First-principles data

Compound  Symmetry  Method  Result
MnNaSi<sub>2</sub>O<sub>6</sub> clinopyroxene  -  r2SCAN+U  calculated E<sub>gap</sub> 1.33 eV
Fe<sub>6</sub>LiP<sub>4</sub>  P-6m2, No. 187  r²SCAN  calculated E<sub>gap</sub> 0.00 eV
ScRe2O6  P21/c  r²SCAN  cell volume per atom 11.1 Å3/atom
MoNaBr<sub>4</sub>  I4<sub>1</sub>md, No. 109  a test of r2SCAN's magnetic order (no splitting calculated)  mean altermagnetic spin-splitting energy calculated with the HSE06 hybrid functional 0.000 eV